Computed values

gas-phase ligand exchange NbH3Cp2 + AlH3 → NbH4Cp + AlH2Cp by ωB97X-D3(BJ) => Nb-H distance (new bond in the first product) 1.73 Å, Nb-H Mayer bond order (new bond in the first product) 0.93, Hirshfeld charge on the Nb in the first product 0.53 e, Al-C distance (new bond in the second product) 2.23 Å, Al-C Mayer bond order (new bond in the second product) 1.88, Hirshfeld charge on the Al in the second product 0.40 e